Computed values

Formula  Space group  System  Theory  Magnetic moment of Ta [μB]  Relaxation volume [Å³]  Shortest Ta-Si distance [Å]  Shortest Ta-W distance [Å]
tungsten disilicide  I4/mmm, No. 139  added Ta atom, occupying a W site after displacing its W atom  DFT (r2SCAN)  0  30.9  2.49  3.22